Computed values

We ran rev-vdW-DF2 on ScGe2SbSe5 (space group P3m1) (remark: doubtful) and found that its average electron effective mass is 0.58 mₑ.
We ran r2SCAN+D3(BJ) on ZrHf3S5Se3 (space group Cm) (-1% biaxial strain in the (100) plane) and found that its average electron effective mass is 0.54 mₑ.
When Li4GeCO6 (space group C2) is calculated with mBJ, the average electron effective mass is 2.28 mₑ.
We ran vdW-DF-C09 on CdCl2-type nickel(II) chloride (space group R-3m) (-3% biaxial strain in the (0001) plane) (remark: doubtful) and found that its average electron effective mass is 1.35 mₑ.